Computed values

At the r2SCAN-L level, BeMgCd2Te2Se2 (space group No. 35) shows an excess enthalpy over a mechanical mixture of P-42m BeMgCd2Te4 and P-42m BeMgCd2Se4 of 18.58 meV atom⁻¹.